Simulation summary

Q: What does r2SCAN+rVV10 give for the (110) surface of tetragonal (P42/nmc) ZrO2 (indexed on the primitive cell, with water at a chemical potential of -1.5 eV from a free molecule's energy at 0 K, lowest termination found) (remark: not checked against measurements)?
A: The water coverage is 7.6 H2O per nm².

Q: What does r2SCAN+rVV10 give for the (001) surface of non-polar orthorhombic (Pbcn) HfO2 (with water at a chemical potential of -1.5 eV from a free molecule's energy at 0 K, lowest termination found) (remark: not checked against measurements)?
A: The water coverage is 7.2 H2O per nm².